According to r2SCAN meta-GGA, Ti4GeN2S (#187) has a bulk modulus B0 of 184 GPa. According to r2SCAN+rVV10, InSb3S6 (#11) has a slope of Eg versus pressure of -2.2 meV/GPa, a calculated bandgap volume deformation potential αV of 0.03 eV, a calculated rate of change of the minimum vertical gap with the natural logarithm of volume of 1.46 eV and a bulk modulus of 13.6 GPa. According to r2SCAN meta-GGA, Zr3Rh (P4/mmm) has a wavelength of the dip in reflectivity of 410 nm and a reflectivity at the dip wavelength of 46 %. At the r2SCAN meta-GGA level, K2In2GeO6 (#12) shows a dNN(Ge–O) of 1.93 Å, a dNN(In–O) of 2.18 Å and a dNN(K–O) of 2.69 Å. At the r2SCAN+rVV10 level, Sn3AsSe2 (C2/c) shows a mean Bader charge on tin atoms of 0.85 e, a mean Bader charge on arsenic atoms of -0.81 e and a mean Bader charge on selenium atoms of -0.87 e. At the r2SCAN meta-GGA level, LaPd2In2 (#139) shows a shortest Pd–Pd bond length of 2.66 Å, a dNN(Pd–In) of 2.73 Å and a dNN(La–Pd) of 3.37 Å. At the r2SCAN meta-GGA level, FrIrF6 (C2/m) shows an electron effective mass m* of 40.00 m0. According to r2SCAN+U, La5CoRe3O16 (P-1) has a bulk modulus B0 of 152 GPa. According to r2SCAN meta-GGA, Hf2GaAl6 (#12) has a bare plasma frequency ωpl of 4.56 eV, an rms Fermi velocity ⟨v_F²⟩^(1/2) of 6.90 ×10⁵ m/s, a resistivity–mean free path product (ρλ) of 17.2 ×10⁻¹⁶ Ω m², a smallest principal plasma frequency of 3.43 eV, a largest principal value of ωp of 5.70 eV and a best-axis ρλ of 11.6 ×10⁻¹⁶ Ω m². At the r2SCAN+U level, Cs3K3CoF8 (#12) shows an effective electron mass in the a direction of 0.59 m0, an electron effective mass along b of 0.60 m0 and a me* (⊥ ab) of 0.89 m0. At the r2SCAN+rVV10 level, C15H10F2O (#2) shows an energy separation between the two highest valence bands of 0.34 eV. According to r2SCAN+U, Ba2La2Cu2Fe2O11 (#99) has a net magnetization of 0.29 T and a spin polarisation at the Fermi level of 92 %. According to r2SCAN meta-GGA, Y5Ni2Te (#140) has a 11 component of the elastic stiffness tensor in Voigt notation of 90.3 GPa, a 12 component of the elastic stiffness tensor in Voigt notation of 49.5 GPa, a 13 component of the elastic stiffness tensor in Voigt notation of 54.3 GPa, a 33 component of the elastic stiffness tensor in Voigt notation of 79.7 GPa, a 44 component of the elastic stiffness tensor in Voigt notation of 37.1 GPa and a 66 component of the elastic stiffness tensor in Voigt notation of 15.3 GPa. According to r2SCAN meta-GGA, Sr2Zr3O8 (C2/m) has a Zr 4d orbital occupancy per atom of 1.8, a centre of gravity of the occupied Zr 4d states with respect to the top of the valence band of -2.49 eV, an O 2p orbital occupancy per atom of 5.0 and a centre of gravity of the occupied O 2p states with respect to the top of the valence band of -1.50 eV. At the r2SCAN meta-GGA level, Ce4TiO4S4 (#12) shows a Ti magnetic moment of 0.29 μ_B. According to r2SCAN meta-GGA, Ta2Ga5 (#127) has a resistivity × MFP, worst axis of 20.9 ×10⁻¹⁶ Ω m². According to r2SCAN+rVV10 shifted to the HSE06 gap, Rb2Na3CuAs2 (P63/mmc) has a refractive index at 589 nm (E ⊥ c) of 2.68 and a real part of the refractive index for E ∥ c at 589 nm of 4.24. According to r2SCAN meta-GGA, Fe-57 Moessbauer spectrometry of ScHf5Fe6 (#71) has a site-averaged ⁵⁷Fe isomer shift δIS referenced to bcc iron of -0.15 mm/s. At the r2SCAN+U level, Ca3YMn4O12 (Pm) shows a 11 component of the elastic stiffness tensor in Voigt notation of 302 GPa, a 12 component of the elastic stiffness tensor in Voigt notation of 139 GPa, a 13 component of the elastic stiffness tensor in Voigt notation of 126 GPa, a 22 component of the elastic stiffness tensor in Voigt notation of 310 GPa, a 23 component of the elastic stiffness tensor in Voigt notation of 127 GPa and a 33 component of the elastic stiffness tensor in Voigt notation of 283 GPa. At the r2SCAN meta-GGA level, MgNiPtGa (#119) shows a resistivity × MFP, worst axis of 17.4 ×10⁻¹⁶ Ω m². According to r2SCAN meta-GGA, Ra2MgPoO6 (#225) has an O NQR frequency ν_NQR (highest line) of 2.38 MHz. At the r2SCAN+U level, AuU(PO4)2 (#12) shows a net spin moment of 0.00 μB per atom. According to r2SCAN+rVV10, K2PbZn2Se4 (#12) has an EFG tensor eigenvalue Vzz for Zn of -3.84 ×10²¹ V/m², an EFG asymmetry (Zn) of 0.41, a Zn NQCC (absolute value) of 11.3 MHz and a Zn NQR frequency ν_NQR (highest line) of 3.30 MHz. According to r2SCAN meta-GGA, Co5Ge7 (#107) has an imaginary part of the interband dielectric function at 0.5 eV of 20, an imaginary part of the interband dielectric function at 0.75 eV of 27, an imaginary part of the interband dielectric function at 1 eV of 37, an imaginary part of the interband dielectric function at 1.25 eV of 28, an imaginary part of the interband dielectric function at 1.5 eV of 22 and an imaginary part of the interband dielectric function at 2 eV of 19.